Computed values

| crystal | space group | functional | result |
|---|---|---|---|
| Na2LiPuI6 | R3 | r2SCAN+rVV10 | Pu local moment 4.92 Bohr magnetons |
| YMgNi$_{10}$ | Pmmm, No. 47 | DFT-r2SCAN | Y local moment -0.08 Bohr magnetons |
| LaCoB | P4/nmm | r2SCAN+rVV10 | La local moment 0.08 Bohr magnetons |
| Tl$_2$AgNpBr$_8$ | P2/m, No. 10 | r2SCAN+rVV10 | Np local moment 2.96 Bohr magnetons |
| Ca6Zn2O | P21/c | DFT-r2SCAN | Zn local moment 0.07 Bohr magnetons |
| Sr3YFe2O9 | P-3m1 | r2SCAN+U | Fe local moment 3.16 Bohr magnetons |
| Mn$_2$Te$_2$Se | R$\bar{3}$m, No. 166 | r2SCAN+rVV10 | Mn local moment 4.08 Bohr magnetons; Te local moment -0.19 Bohr magnetons |
| Na4La3CeSe8 | R-3m | r2SCAN+rVV10 | Ce local moment 1.01 Bohr magnetons |
| C6H6CuN8O4 | P21/c | r2SCAN+rVV10 | Cu local moment 0.66 Bohr magnetons |
| WPt$_{12}$Sn$_3$ | P4/mmm, No. 123 | DFT-r2SCAN | W local moment 0.63 Bohr magnetons |
| Li3MnTaO6 | C2 | r2SCAN+U | Mn local moment 2.62 Bohr magnetons |
| NaTiI$_4$ | P2/m, No. 10 | r2SCAN+U+rVV10 | Ti local moment 0.98 Bohr magnetons |
| KAg$_2$MoCl$_8$ | P$\bar{1}$, No. 2 | r2SCAN+U+rVV10 | Ag local moment -0.18 Bohr magnetons; Mo local moment 1.43 Bohr magnetons |
| MgNiIr | Imma, No. 74 | DFT-r2SCAN | Ir local moment 0.05 Bohr magnetons |
| Na$_2$LiMnAs$_2$ | Ibam, No. 72 | DFT-r2SCAN | Mn local moment 3.83 Bohr magnetons; As local moment -0.10 Bohr magnetons |
| Na$_2$CaEuF$_8$ | I$\bar{4}$m2, No. 119 | DFT-r2SCAN | Eu local moment 5.54 Bohr magnetons |
| Fe$_5$Pt | Cmmm, No. 65 | DFT-r2SCAN | Pt local moment 0.60 Bohr magnetons |
| Fe$_4$NiRh$_3$ | I4/mmm, No. 139 | DFT-r2SCAN | Fe local moment 3.35 Bohr magnetons; Ni local moment 0.90 Bohr magnetons |
| UGe$_3$S$_6$ | P2$_1$/m, No. 11 | r2SCAN+rVV10 | U local moment 1.90 Bohr magnetons |
| KSrCoCl$_5$ | C2/c, No. 15 | r2SCAN+U+rVV10 | Co local moment 2.60 Bohr magnetons |
| ZnCr$_2$VO$_6$ | P1, No. 1 | r2SCAN+U | V local moment 0.85 Bohr magnetons |
| CuAuO$_2$ | I4$_1$22, No. 98 | DFT-r2SCAN | Cu local moment 0.36 Bohr magnetons; Au local moment -0.21 Bohr magnetons |
| BaCm(PO$_4$)$_2$ | C2/c, No. 15 | DFT-r2SCAN | local magnetic moment on Cm 6.08 Bohr magnetons |
| CeNpAsO | P2$_1$, No. 4 | r2SCAN+rVV10 | Ce local moment 1.03 Bohr magnetons; Np local moment 3.24 Bohr magnetons |